Simulation summary

r2SCAN meta-GGA gives Y on the Ir site in MoIr3 in P63/mmc, No. 194 (on 1 of 18 sublattice sites) a substitution energy of 1.74 eV.
r2SCAN+rVV10 gives Re on the Mo site (site 1 of 2) in TaW4Mo3 in Pmmm, No. 47 (on 1 of 12 sublattice sites) a substitution energy of -0.10 eV.
vdW-DF2 gives Zn on the Co site in Ba2CoAgN in P4/mmm, No. 123 (on 1 of 6 sublattice sites) (remark: doubtful: it includes the strain energy of another functional's geometry) a substitution energy of 0.98 eV.
r2SCAN meta-GGA predicts that Bi on the Zr site in ZrWN2 in P-6m2, No. 187 (on 1 of 8 sublattice sites) has a substitution energy of 8.17 eV.
r2SCAN meta-GGA predicts that Pb on the Ag site in AgAlO2 in P63/mmc, No. 194 (on 1 of 8 sublattice sites) has a substitution energy of 0.58 eV.
SevenNet-l3i5 (machine-learned potential) gives Bi on the Pt site (next to 6 Te) in Pt2Te3 in C2/m, No. 12 (on 1 of 12 sublattice sites) a substitution energy of 1.46 eV.
DFT-LDA gives Mo on the Zr site in ZrSe3 in P21/m, No. 11 (on 1 of 12 sublattice sites) (remark: doubtful: it includes the strain energy of another functional's geometry) a substitution energy of 3.10 eV.
r2SCAN meta-GGA predicts that Na on the Ge site (6-fold site) in cubic spinel Ge3N4 (on 1 of 12 sublattice sites) has a substitution energy of 5.27 eV.
MACE-MPA-0 (machine-learned potential) gives Se on the P site (site 2 of 2) in In3PSb2 in P3m1, No. 156 (on 1 of 6 sublattice sites) a substitution energy of -0.58 eV.
MACE-MPA-0 (machine-learned potential) gives Hg substituting for Cu in CaLaCuTe3 in Cmcm (1 in 6) a substitution energy of 0.86 eV.
DFT (PBEsol) gives Lu substituting for Sn in SnS2 in I41/amd (1 in 8) a substitution energy of -2.33 eV.
r2SCAN meta-GGA gives B substituting for Zn in PbZn3S4 in P-43m (1 in 12) a substitution energy of 3.39 eV.
HSE06 hybrid DFT predicts that In on the Sn site (site 2 of 2) in ordered Sn0.6Ge0.4Se2 in P-3m1, No. 164 (on 1 of 9 sublattice sites) (remark: doubtful: it includes the strain energy of another functional's geometry) has a substitution energy of 0.79 eV.
HSE06 hybrid DFT gives Cu on the Zn site (next to 3 S and 1 Te) in ordered Cd0.5Zn0.5S0.75Te0.25 in Pm, No. 6 (on 1 of 8 sublattice sites) (remark: doubtful: it includes the strain energy of another functional's geometry) a substitution energy of 1.92 eV.
HSE06 hybrid DFT gives Nb on the Sc site in CaScSn6 in P4/mmm, No. 123 (on 1 of 4 sublattice sites) a substitution energy of 2.58 eV.
PET-OMat-S (machine-learned potential) gives Se on the Cl site (3-fold site) in CsBeCl3 in C2/m, No. 12 (on 1 of 18 sublattice sites) a substitution energy of 2.78 eV.
DFT-LDA predicts that Se on the Bi site (site 3 of 3) in Y4SbBi3 in P2/c, No. 13 (on 1 of 12 sublattice sites) (remark: doubtful: it includes the strain energy of another functional's geometry) has a substitution energy of -1.85 eV.
PET-OMat-S (machine-learned potential) predicts that Pb on the Y site in monoclinic YNbO4 (on 1 of 4 sublattice sites) has a substitution energy of 7.68 eV.
r2SCAN meta-GGA predicts that Ti substituting for Mn in VMoMn4 in F-43m (1 in 16) has a substitution energy of 0.04 eV.
DFT (PBEsol) predicts that N on the O site in Cs4RhO4 in I4/m, No. 87 (on 1 of 16 sublattice sites) (remark: not the ground state) has a substitution energy of 3.50 eV.
r2SCAN meta-GGA predicts that Nb on the vanadium site in Ca3V2O8 in C2/m, No. 12 (on 1 of 8 sublattice sites) has a substitution energy of -0.17 eV.
r2SCAN meta-GGA predicts that Al on the Co site in HfFeCo4 in F-43m, No. 216 (on 1 of 16 sublattice sites) has a substitution energy of -0.34 eV.
DFT (PBEsol) gives Sb substituting for Al (site 1 of 2) in D022 TiAl3 in I4/mmm (1 in 27) a substitution energy of 0.46 eV.
r2SCAN meta-GGA predicts that Al on the Zn site in Mg2ZnBN3 in P63/mmc, No. 194 (on 1 of 6 sublattice sites) has a substitution energy of -0.50 eV.